Q: What does r²SCAN give for In4SSe in C2/m (+1% biaxial strain in the (001) plane)?
A: The density of electronic states g(E) within roughly 0.2 eV on either side of the Fermi level is 0.276 states/eV per atom, the strain energy per atom is 0.570 meV atom⁻¹ and the half-trace of the in-plane stress tensor (compression negative) is 0.341 GPa.

Q: What does HSE06+D3(BJ) give for ordered PtSe1.5Te0.5 in P3m1 (+1% axial strain in the [1-100] direction)?
A: The density of electronic states g(E) within roughly 0.2 eV on either side of the Fermi level is 0.216 states/eV per atom, the strain energy per atom is 0.938 meV atom⁻¹ and the tension-positive uniaxial stress is 1.537 GPa.